First-principles data

Sr2AuAl in R3m, #160, on the lattice of Sr2RhAl
functional: HSE06
computed band gap Eg: 0.00 eV

TiCu2Ga5 in I4/mmm, #139, +1% biaxial strain in the (001) plane
functional: AM05
computed band gap Eg: 0.00 eV

Na5HCl4 in I4/mmm, #139
functional: GW (G0W0 from r2SCAN)
computed band gap Eg: 6.55 eV

GaBN2 in P3m1, #156
functional: DD-PBE0
computed band gap Eg: 4.92 eV